First-principles data

DFT (r2SCAN) run on Nb₅Ba₂O₉ [P4/mmm], Cs substitutional on Ba, 1 out of 4 finished: density of states within about 0.4 eV of the Fermi level = 0.181 states/eV per atom
WC run on Ag₂CaGeF₈ [Cmmm], neutral Ge antisite on the Ag site, periodic cell with 24 atoms (remark: doubtful) finished: net spin moment of the cell = 0.333 μB, largest spin moment on one atom = 0.095 μB
vdW-DF3-opt1 run on PtIrMg₄Si₂ [P-6m2] finished: density of states within about 0.4 eV of the Fermi level = 0.186 states/eV per atom
DFT-PBEsol run on CrFe5Ni6 [C2/m], (100) surface, 18.2 Å film (remark: doubtful) finished: density of states within about 0.2 eV of the Fermi level = 0.894 states/eV per atom, spin polarisation near the Fermi level = -27.43 %, largest spin moment on one atom = 2.713 μB